With TM, we obtain for the Ba₂Mn₃As₂O₂(100) surface [I4/mmm] (film thickness 7.8 Å) (remark: not the ground state) a theoretical band gap of 0.00 eV.